Computed values

r²SCAN run on B6 Hf2 W1 (R3̄m) finished: net magnetic moment μ = 0.00 μB per atom
GGA-PBEsol run on Al1 Mo3 Re4 (Im3̄m) finished: formation energy per atom = 0.01 eV per atom
r²SCAN run on (210)-oriented In1 O6 Rh1 Te1 surface (P4₂nm) (remark: may be polar) finished: specific surface energy = 1.34 J/m2
r²SCAN with independent particles and HSE06's gap, at long wavelengths run on AgCuF5 (C2/c), gap: HSE06, wavelength: 193, thickness: 500 finished: long-wavelength refractive index (IPA) = 2.31, independent-particle birefringence Δn in the long-wavelength limit = 0.907
r²SCAN+rVV10 run on (011)-oriented B1 C2 Cl1 F12 O2 surface (P1) finished: specific surface energy = 0.10 J/m2
r²SCAN+rVV10 run on Re1 Te2 Zr6 (P6̄2m) finished: net magnetic moment μ = 0.00 μB per atom
HSE run on Ge3 Ir4 Sb6 Te3 (R3̄) finished: calculated VBM–CBM gap = 0.98 eV
r²SCAN+DMFT at 600 K with no U on the anions, paramagnetic, from the conductivity under 0.5 eV run on NaRuO2 (C2/m), double counting: following, bands: r2scan, kelvin: 600, wavelength: 633 finished: effective plasma frequency ω_p from the DMFT optical spectral weight below 0.5 eV = 1.71 eV